First-principles data

According to BEEF-vdW on rev-vdW-DF2 geometries, an ordered monolayer of the amine C12H27N (R-NH2 → RNH2*, R = dodecyl) on bare Ti(0001) substrate (4.49 molecules per nm², 1 per cell) (remark: not checked against measurements; r2SCAN+rVV10's magnetism here may be an artefact) has a work function of the uncoated surface of 4.54 eV. According to optB88-vdW on rev-vdW-DF2 geometries, an ordered monolayer of C6H6O (R-OH → RO* + ½ H2, R = phenyl) on bare Ir(111) substrate (5.24 molecules per nm², 2 per cell) (remark: not checked against measurements; noisy by about 0.05 eV) has a work function of the uncoated surface of 5.77 eV. At the optB88-vdW on rev-vdW-DF2 geometries level, an ordered monolayer of the carboxylic acid C7HF5O2 (R-COOH → RCOO* + ½ H2, R = pentafluorophenyl) on bare Ni(111) substrate (3.21 molecules per nm², 2 per cell) (remark: not checked against measurements; noisy by about 0.05 eV) shows a work function of the uncoated surface of 5.38 eV. According to BEEF-vdW on rev-vdW-DF2 geometries, an ordered monolayer of the thiol C6H6S (R-SH → RS* + ½ H2, R = phenyl) on bare Nb(110) substrate (3.72 molecules per nm², 2 per cell) (remark: not checked against measurements) has a work function of the uncoated surface of 4.67 eV. At the rev-vdW-DF2 level, an ordered monolayer of the phosphonic acid C8H19O3P (R-PO(OH)2 → RPO3H* + ½ H2, R = octyl) on bare Al(111) substrate (3.63 molecules per nm², 1 per cell) (remark: not checked against measurements) shows a work function of the uncoated surface of 4.30 eV. According to optB88-vdW on rev-vdW-DF2 geometries, an ordered monolayer of the phosphonic acid C6H7O3P (R-PO(OH)2 → RPO3H* + H*, R = phenyl, H* on a surface anion) on clean RuO2(110) surface (5.1 molecules per nm², 2 per cell) (remark: not checked against measurements; r2SCAN+rVV10's magnetism here may be an artefact; noisy by about 0.05 eV) has a work function of the uncoated surface of 5.75 eV. According to BEEF-vdW on rev-vdW-DF2 geometries, an ordered monolayer of the amine C6H7N (R-NH2 → RNH2*, R = phenyl) on bare CoSi2(111), ending in a Si-Co-Si trilayer (4.1 molecules per nm², 2 per cell) (remark: not checked against measurements) has a work function of the uncoated surface of 5.37 eV. According to optB88-vdW on rev-vdW-DF2 geometries, an ordered monolayer of the carboxylic acid C7H6O2 (R-COOH → RCOO* + ½ H2, R = phenyl) on bare Pd(111) substrate (4.36 molecules per nm², 2 per cell) (remark: not checked against measurements; r2SCAN+rVV10's magnetism here may be an artefact; noisy by about 0.05 eV) has a work function of the uncoated surface of 5.58 eV.